α-quartz silica [P3₂21], P_O, spin-1 center in the +1 charge state, symmetry close to C1 by r²SCAN on HSE06 geometries (remark: the ground state is unsure) → net spin on all the O atoms 0.38 electrons, net spin on all the P atoms 1.53 electrons, net spin on all the Si atoms 0.09 electrons
monoclinic ZrO2 [P21/c], interstitial O, charge -1, spin 1/2, about C1 symmetry by HSE06 hybrid DFT (remark: this charge is never the stable one) → net spin on all the O atoms 1.05 electrons, net spin on all the Zr atoms -0.05 electrons